Computed values

Task: estimate the r2SCAN result for Li diffusion via vacancies in Mo$_{3}$Al in #223 (Mo-site substitutional–vacancy pair, vacancy also on the Mo site) (remark: not checked against measurements; an upper bound; activation energies built on it missed their lab check).
Answer: activation energy for migration in the [010] direction 3.41 eV, upper bound on the barrier to 3D long-range migration, E$_{m}$ 3.58 eV and peak energy of the highest impurity–vacancy exchange step, measured from the most strongly bound impurity–vacancy pair 1.74 eV

Task: estimate the RPBE on r2SCAN geometries result for Mn diffusion via vacancies in AuAl$_{2}$ in #225 (Al-site substitutional–vacancy pair, vacancy also on the Al site) (remark: not checked against measurements; activation energies built on it missed their lab check).
Answer: E$_{m}$ (3D) 0.86 eV and peak energy of the highest impurity–vacancy exchange step, measured from the most strongly bound impurity–vacancy pair 0.86 eV

Q: What does PBEsol give for diffusion of the pair of substitutional Cu and a vacancy on Al sites along the Σ5 (310)[001] symmetric tilt grain boundary in L12 Al3Sc (remark: not checked against measurements)?
A: The energy barrier to migration along [001] is 1.21 eV, the energy barrier to migration along [1$\bar{3}$0] is 2.21 eV, the lowest activation energy for migration along the boundary minus that in the bulk is 0.05 eV and the migration barrier in the easiest direction minus the bulk's, plus the segregation energy is -1.64 eV.

Task: estimate the r2SCAN result for Ni diffusion via vacancies in RuSi in #221 (Si-site substitutional–vacancy pair, vacancy also on the Si site) (remark: not checked against measurements; activation energies built on it missed their lab check).
Answer: E$_{m}$ (3D) 2.88 eV and peak energy of the highest impurity–vacancy exchange step, measured from the most strongly bound impurity–vacancy pair 2.88 eV

Q: What does r2SCAN give for diffusion of the N self-interstitial along the Σ17 (410)[001] symmetric tilt grain boundary in rock-salt TiN (remark: not checked against measurements; may depend on the cell's width)?
A: The energy barrier to migration along [1$\bar{4}$0] is 3.59 eV, the lowest activation energy for migration along the boundary minus that in the bulk is 0.25 eV and the migration barrier in the easiest direction minus the bulk's, plus the segregation energy is -4.49 eV.

Q: What does PBEsol on r2SCAN geometries give for Mn$_{i}$ diffusion in NbSi$_{2}$ in #180 (remark: not checked against measurements)?
A: The activation energy for migration in the [001] direction is 1.92 eV, the E$_{m}$ (3D) is 2.36 eV and the solution energy at the highest saddle point, relative to bulk Mn is 3.80 eV.

Task: estimate the r2SCAN result for Mg diffusion via vacancies in Ti$_{2}$CN in #141 (ordered alloy, substitutional on the Ti site, paired with a Ti vacancy) (remark: not checked against measurements; activation energies built on it missed their lab check).
Answer: E$_{m}$ (3D) 4.34 eV and peak energy of the highest impurity–vacancy exchange step, measured from the most strongly bound impurity–vacancy pair 3.44 eV

Q: What does optB86b-vdW on r2SCAN geometries give for Ag diffusion via vacancies in RuTi in #221 (Ti-site substitutional–vacancy pair, vacancy also on the Ti site) (remark: not checked against measurements; an upper bound; activation energies built on it missed their lab check)?
A: The E$_{m}$ (3D) is 2.54 eV and the peak energy of the highest impurity–vacancy exchange step, measured from the most strongly bound impurity–vacancy pair is 2.37 eV.